Simulation summary

crystal; system; method; remark; quadrupole coupling C_Q of ¹⁷O [MHz]
amorphous InGaZnO4 of low density (4.75 g/cm³); "O atom (bonded to 1 In and 3 Zn; 3.11 Å from the defect) at an O vacancy holding two H (charge +2; as one H on metal and a hydroxyl; the missing O was bonded to 1 Ga and 2 Zn; nearest metals Ga at 1.8 Å, Zn at 2.5 Å, Zn at 2.8 Å, In at 3.1 Å and Ga at 3.7 Å)"; HSE06 on r2SCAN geometries; "such values missed their lab check; a learned potential made the glass"; -2.50